| crystal | space group | theory | remark | result |
|---|---|---|---|---|
| (010) Rb₆MnInO₆ surface | P2₁ | r2SCAN | may be polar | surface energy σ 0.43 J/m2 |
| Co₃Al₂Ge | P3̄m1 | r2SCAN+rVV10 | - | maximum atomic magnetic moment μ_max 0.70 μ_B; magnetisation μ_0M 0.28 T; magnitude of the spin polarization at the Fermi level 45 %; energy by which FM order is favored over the best competing order 8 meV per magnetic atom |
| KNaTiCl₆ | P2₁ | r2SCAN+U+rVV10 | - | net spin moment 0.00 Bohr magnetons per atom |
| NiGa₂ | Fm3̄m | PBEsol | - | heat of formation -0.34 eV/atom |